Calculated properties

When the (010) SnHfO$_4$ surface (P2$_1$/m) (7.0 Å film) is calculated with DFT (PBE), the E$_{vac}$ − E$_{VBM}$ is 7.2 eV. We ran HSE06@PBE on the (11-20) SbPbAsO$_6$ surface (P312) (7.8 Å film) and found that its E$_{vac}$ − E$_{VBM}$ is 8.3 eV. We ran DFT (PBEsol) on the (100) Al$_2$InAs$_2$Sb surface (Imm2) (6.3 Å film) and found that its E$_{vac}$ − E$_{VBM}$ is 5.0 eV. When the (10-10) GaScN$_2$ surface (R-3m) (5.4 Å film) is calculated with DFT (PBEsol), the E$_{vac}$ − E$_{VBM}$ is 3.6 eV.